Within r2SCAN, from the Fermi surface, orthorhombic DyFeB4 (No. 65) is found to have an average Drude plasma frequency of 2.86 eV.